| compound | space group | system | functional | minimum phonon wavenumber over q = 0 optical modes and cell-doubling modes (r²SCAN with a dispersion correction) [cm⁻¹] |
|---|---|---|---|---|
| Rb3Ag3Sn14Sb6 | Pm-3, cubic | element: Rb | r²SCAN+rVV10 | 22 |
| RbKPdP2 | Cmcm | element: Rb | r²SCAN+rVV10 | 41 |
| Cs2TeI6 | Fm-3m, cubic | - | r²SCAN+rVV10 | 16 |
| Rb4BaSb2 | R-3m, rhombohedral | element: Ba | r²SCAN+rVV10 | -31 |
| Cs2Rb3AgSb2 | R3m, rhombohedral | - | r²SCAN+rVV10 | 11 |
| CsRbPtP2 | Cmcm, orthorhombic | - | r²SCAN+rVV10 | 30 |